Simulation summary

crystal & method & remark & forward activation barrier from the adsorbed reactant [eV] \\
\hline
CH₃N(CH₂)CH₃ dissociation into N(CH₃)₂ and CH₂ on the Al-terminated (110) surface of γ-TiAl & optB88-vdW//rev-vdW-DF2 & the same calculation in rev-vdW-DF2 missed its lab check & 0.83 \\